Relaxed structures from a DFT study of interstitial F at the metastable form of the coincidence interface of Al3Sc(111) with N-terminated wurtzite AlN(000-1)

They can include metastable forms and reference structures, such as a clean host or a free molecule. Learned potentials proposed many of the starting structures, and made any amorphous part.

A slab (Al133FN52Sc27, net moment 7.2 μB), relaxed in r2SCAN with the first 42 atoms held:
213
Lattice="11.5584 0 0 -5.7792 10.0099 0 0 0 37.69" pbc="T T F"
N 8.051 0.807 13.53
N -0.331 1.564 13.531
Al 9.42 2.101 13.467
N 8.975 3.933 13.534
N 4.977 0.054 13.588
N 2.796 2.352 13.649
N 5.889 3.166 13.575
N 0.543 4.616 13.584
N 3.635 5.432 13.571
N -1.694 6.969 13.589
N 1.389 7.705 13.645
N 4.478 8.525 13.577
N -3.926 9.286 13.589
N 6.724 6.248 13.651
Al 3.196 0.533 14.184
Al 6.301 1.373 14.181
Al 0.986 2.839 14.209
Al 4.128 3.683 14.192
Al 7.207 4.435 14.203
Al -1.216 5.163 14.187
Al 1.875 5.885 14.189
Al 4.902 6.737 14.185
Al -3.457 7.501 14.184
Al -0.384 8.271 14.18
Al 2.717 9.033 14.196
Al 5.828 9.775 14.185
Al -2.169 7.077 16.733
Al -3.611 9.604 16.727
Al -0.705 9.588 16.729
Al 6.504 2.029 16.802
Al 0.692 2.117 16.83
Sc 3.564 2.085 16.826
Al 5.026 4.549 16.766
Al 7.94 4.536 16.832
Al -0.761 4.61 16.803
Al 2.16 4.64 16.764
Sc 6.538 7.043 16.824
Sc 0.753 7.132 16.829
Al 3.672 7.075 16.76
Al 2.222 9.6 16.828
Al 5.111 9.616 16.797
Sc 9.395 2.08 16.916
F -0.383 1.545 4.434
Al -0.429 1.523 6.11
N 3.188 0.569 6.518
N 6.293 1.335 6.52
N 0.946 2.86 6.501
N 4.073 3.65 6.504
N 7.183 4.416 6.525
N -1.266 5.196 6.505
N 1.85 5.948 6.523
N 4.956 6.735 6.499
N -3.49 7.51 6.524
N -0.378 8.267 6.507
N 2.735 9.038 6.525
N 9.44 2.099 6.747
Al 5.009 0.032 6.828
Al 8.041 0.852 6.829
Al 2.767 2.403 6.836
Al 5.81 3.097 6.821
Al 9.011 3.926 6.819
Al 0.456 4.671 6.834
Al 3.679 5.428 6.826
Al 6.688 6.232 6.848
Al -1.661 6.971 6.823
Al 1.352 7.764 6.845
N 5.826 9.853 6.794
Al 4.547 8.508 6.86
Al -3.975 9.324 6.874
Al 9.468 2.091 8.701
N 4.944 0.064 8.794
N 8.069 0.779 8.825
N 2.733 2.333 8.77
N 5.869 3.159 8.785
N 8.936 3.923 8.822
N 0.549 4.666 8.77
N 3.608 5.44 8.795
N 6.751 6.223 8.782
N -1.725 6.989 8.794
N 1.404 7.729 8.782
N 4.456 8.49 8.81
N -3.867 9.27 8.801
Al 5.834 9.831 8.973
Al 6.293 1.346 9.198
N -0.382 1.639 9.235
Al 4.074 3.641 9.2
Al -1.255 5.189 9.186
Al 4.947 6.721 9.229
Al -0.387 8.269 9.204
Al 3.19 0.559 9.288
Al 0.992 2.89 9.29
Al 7.182 4.429 9.271
Al 1.855 5.95 9.277
Al -3.472 7.489 9.289
Al 2.723 9.009 9.283
N 6.268 1.346 11.149
N -1.226 5.193 11.144
N 5.864 9.723 11.138
N 3.183 0.565 11.209
Al -0.364 1.561 11.235
N 1.044 2.907 11.213
N 4.085 3.637 11.163
N 7.17 4.455 11.189
N 1.85 5.953 11.198
N 4.96 6.71 11.178
N -3.478 7.482 11.211
N -0.368 8.264 11.174
N 2.711 9 11.197
N 9.374 2.112 11.5
Al 4.965 0.052 11.64
Al 8.03 0.795 11.567
Al 5.861 3.143 11.638
Al 8.961 3.949 11.565
Al 3.634 5.429 11.636
Al -1.692 6.972 11.639
Al 4.52 8.521 11.625
Al -3.955 9.289 11.641
Al 2.771 2.364 11.684
Al 0.533 4.652 11.666
Al 6.725 6.234 11.676
Al 1.39 7.729 11.672
Sc 0.755 0.443 19.227
Al 3.626 0.398 19.17
Sc 6.515 0.378 19.222
Al 9.419 0.395 19.205
Al -0.714 2.944 19.208
Al 2.157 2.945 19.175
Al 5.069 2.906 19.156
Al 7.923 2.909 19.206
Sc -2.198 5.431 19.224
Al 0.715 5.418 19.154
Sc 3.618 5.419 19.229
Al 6.491 5.392 19.174
Al -3.597 7.938 19.171
Al -0.733 7.923 19.17
Al 2.205 7.92 19.174
Al 5.071 7.935 19.152
Al -0.705 1.249 21.568
Al 5.064 1.242 21.563
Al 7.95 1.24 21.565
Al 2.178 1.252 21.567
Sc 6.5 3.747 21.554
Al -2.166 3.76 21.567
Sc 0.73 3.761 21.554
Al 3.617 3.755 21.568
Al 5.064 6.248 21.566
Al -3.61 6.255 21.562
Al -0.72 6.258 21.555
Al 2.181 6.253 21.562
Sc 3.629 8.748 21.552
Al -5.04 8.761 21.562
Sc -2.159 8.756 21.552
Al 0.731 8.753 21.56
Al 0.733 2.079 23.925
Al 6.508 2.08 23.92
Sc 9.4 2.084 23.93
Al -0.714 4.588 23.923
Al 2.177 4.588 23.922
Al 5.071 4.582 23.925
Al 7.954 4.582 23.922
Al -2.159 7.093 23.927
Sc 0.727 7.089 23.93
Al 3.627 7.08 23.914
Sc 6.518 7.085 23.936
Al -3.594 9.588 23.933
Al -0.72 9.586 23.927
Al 2.17 9.591 23.915
Al 5.074 9.589 23.923
Sc 3.623 2.081 23.95
Sc 0.733 0.41 26.295
Al 3.628 0.403 26.337
Sc 6.507 0.413 26.255
Al 9.395 0.431 26.286
Al -0.716 2.92 26.289
Al 2.175 2.916 26.303
Al 5.081 2.911 26.31
Al 7.957 2.918 26.302
Sc -2.151 5.424 26.261
Al 0.729 5.429 26.303
Sc 3.639 5.419 26.278
Al 6.525 5.418 26.313
Al -3.582 7.93 26.322
Al -0.719 7.923 26.333
Al 2.156 7.915 26.275
Al 5.079 7.921 26.282
Al 8.016 1.272 28.636
Al 9.368 3.744 28.606
Sc 0.712 3.761 28.648
Al 2.243 6.203 28.602
Sc 3.604 8.737 28.57
Al -0.703 1.234 28.671
Al 2.144 1.239 28.693
Al 5.149 1.196 28.748
Sc 6.486 3.737 28.69
Al 3.631 3.764 28.667
Al -3.576 6.246 28.68
Al 5.077 6.246 28.692
Al -0.732 6.269 28.715
Al 0.733 8.715 28.653
Al -5.049 8.774 28.717
Sc -2.181 8.779 28.808
Al 0.962 7.033 30.807
Al 9.545 2.247 30.914
Al 0.752 2.091 31.036
Sc 3.623 2.086 30.969
Al 2.273 4.603 31.004
Al 8.29 4.692 30.999
Al 3.683 7.122 31.035
Sc 6.638 7.062 31.045
Al 5.014 9.644 31.043
Al 4.959 4.712 31.09
Sc 2.032 9.779 31.051
Al -3.848 9.747 31.152
